Simulation summary

Within RPA+rSE@PBEsol//r2SCAN+rVV10, HCl adsorbed on α-cristobalite SiO2(101) with 4.9 single silanols per nm² (coverage 0.61 per nm², intact) (remark: not checked against measurements) is found to have an adsorption energy (negative if bound) of -0.33 eV.